DFT results

When Zr4IrRh2Co (Pm) is calculated with DFT-HSE06 (remark: doubtful: it includes the strain energy of another functional's geometry), the enthalpy of mixing ΔH_mix from the Pm end members Zr4Rh3Co and Zr4Ir3Co is -6.654 meV/atom.